Calculations on LuO3Y (R-3) with DD-r2SCANH yield a computed largest gap near E_F of 7.101 eV and a computed HOMO-LUMO energy gap ΔE_HL of 7.101 eV.

With r2SCAN meta-GGA, we obtain for a (10-10)-cut slab of Ga6RhSr2 (≈10-Å-thick layer with the outermost Ga substituted by Sn, indices in the ordered crystal's lattice basis) an electronic density of states near the Fermi level (within about 0.2 eV) of 0.369 states/eV per atom.

Calculations on a (11-20) film of SrGeF (about 8 Å thick (on the ordered crystal's own axes), with Si for the outermost Ge) with DFT (PBEsol) yield a mean nearest-neighbour (NN) spacing of 2.422 Å, an out-of-plane distance between the outermost atoms of 6.429 Å and a substituent–host nearest-neighbor distance in the film of 2.441 Å.

With r2SCAN+D3(BJ), we obtain for a two-dimensional crystal of H2S2SeTh2 (R-3m) (3-layer-thick film) a CBM effective mass of 0.67 m_e.

Calculations on a neutral Au-on-Br antisite in K2AuBr4 (P4/mmm) (28-atom cell) with OFR2 yield an electronic density of states near the Fermi level (within about 0.4 eV) of 0.183 states/eV per atom.

Calculations on v(O)[0] (4-fold site) in O3PtSr (Cmcm) (supercell size: 30 atoms) with HSE06 hybrid DFT yield a computed HOMO-LUMO energy gap ΔE_HL of 0.159 eV.

With r2SCAN+rVV10+SOC, we obtain for LaNbO4(1 0 1) surface (I41/a) (14.6 Å thick) an electron affinity (EA) of 0.91 eV.

With DFT (PBEsol), we obtain for Al2LaSc (P4/mmm) an enthalpy of formation of -0.40 eV/atom.

Calculations on Mo(Ti)[0] (site 1 of 2) in MoS8Ti2W (Pmm2) (supercell size: 24 atoms) with optB88-vdW yield an electronic density of states near the Fermi level (within about 0.4 eV) of 0.521 states/eV per atom.

With HSE06 hybrid DFT, we obtain for a (110)-cut slab of AuMgSb (ca. 11 Å thick, in the ordered crystal's own setting) an electronic density of states near the Fermi level (within about 0.2 eV) of 0.165 states/eV per atom.

With DFT (PBEsol), we obtain for v(Hf)[0] in CHf2Sb (P63/mmc) (supercell size: 32 atoms) an electronic density of states near the Fermi level (within about 0.4 eV) of 0.427 states/eV per atom.

As measured, TaB2 (P6/mmm) has a work function of 4.06 eV (extrapolated to 0 K from linear high-temperature dependence). With r2SCAN meta-GGA, we obtain for the (100) surface of TaB2 (I41/amd) (9.5 Å film) a work function Φ of 5.06 eV.

Calculations on Se3TeZn4 (I-42m) with DD-r2SCANH yield a computed largest gap near E_F of 2.438 eV and a computed HOMO-LUMO energy gap ΔE_HL of 2.438 eV.

With AM05, we obtain for FeSiY(1 0 0) surface (P4/nmm) (6.0 Å thick) an electronic density of states near the Fermi level (within about 0.2 eV) of 1.011 states/eV per atom, a spin polarization near E_F of -27.27 % and a largest on-site spin moment of 1.329 μB.

Calculations on As substituting for P in KNa2Au3P2 (R-3m) (1 in 16) with r2SCAN meta-GGA yield an a-axis lattice constant of 5.888 Å, a c-axis lattice parameter of 18.76 Å, a ⟨d⟩ from the doped site to its 3 NNs of 2.526 Å and a relative change in volume per atom of 0.206 %.

With HSE06 hybrid DFT, we obtain for Cl(S) (site 4 of 4) in Cd4HgS4Se (P1) (1 of 16 replaced) a computed largest gap near E_F of 1.487 eV and a computed HOMO-LUMO energy gap ΔE_HL of 0.000 eV.

Calculations on HfTi2Te6 (P-31m) with r2SCAN-L yield an electronic density of states near the Fermi level (within about 0.4 eV) of 0.491 states/eV per atom.

Calculations on Mo(Hf) in AlB2-type B2Hf (P6/mmm) (1 of 8 replaced) with MS-PBEl (remark: doubtful: it includes the strain energy of another functional's geometry) yield a substitutional energy of 2.29 eV.

Calculations on AuIn2 (Fm-3m) with HSE06 hybrid DFT yield an electronic density of states near the Fermi level (within about 0.4 eV) of 0.304 states/eV per atom.

Calculations on AlCaCu2 (R3m) with DFT (PBEsol) yield an enthalpy of formation of -0.16 eV/atom.

With mBEEF, we obtain for Ru7Ni3 (P-6m2) an electronic density of states near the Fermi level (within about 0.4 eV) of 0.965 states/eV per atom, a spin polarization near E_F of -25.45 % and a largest on-site spin moment of 0.813 μB.

Calculations on CaPtSn (P31m) with HSE06 hybrid DFT yield an electronic density of states near the Fermi level (within about 0.4 eV) of 0.360 states/eV per atom.

With HSE06 hybrid DFT, we obtain for MgPd4Sn2Y (R-3m) an electronic density of states near the Fermi level (within about 0.2 eV) of 0.344 states/eV per atom.

With HISS, we obtain for Nb(V) (next to 6 Al and 6 V) in Al4V5 (I4/mmm) (1 of 15 replaced) an electronic density of states near the Fermi level (within about 0.4 eV) of 0.353 states/eV per atom.

With HSE12, we obtain for Ta substituting for Hf in HfZr4N4 (I4/m) (1 in 4) an electronic density of states near the Fermi level (within about 0.4 eV) of 0.289 states/eV per atom.

Calculations on Al3Co3Li3Nb2Ta (Imm2) with WC (remark: doubtful: it includes the strain energy of another functional's geometry) yield an enthalpy of formation of -0.34 eV/atom.

Calculations on Na(i)[0] in Cl6InNa3 (R-3) (supercell size: 30 atoms) with DFT (PBEsol) yield a net spin magnetic moment per cell of 0.982 μB and a largest on-site spin moment of 0.388 μB.

Calculations on CaCu2Zn2 (I4/mmm) with HSEsol yield a computed bandgap of 0.00 eV.

With r2SCAN+SOC, we obtain for P(As) in AsIPb2 (R3m) (1 of 7 replaced) (remark: doubtful: it includes the strain energy of another functional's geometry) a substitutional energy of 0.24 eV.

Calculations on Se substituting for Bi in Ba5Bi2O2 (C2/m) (1 in 8) with r2SCAN meta-GGA yield a net spin magnetic moment per cell of 1 μB and a largest on-site spin moment of 0.035 μB.

With DFT (PBEsol), we obtain for Sr(Ba) (9-fold site) in Ba4Hf3O10 (I4/mmm) (1 of 8 replaced) a substitutional energy of 0.10 eV.

With DFT (PBEsol), we obtain for the (100) surface of Zr3Nb2N5 (C2/m) (13.8 Å film) a specific surface energy of 2.79 J/m^2.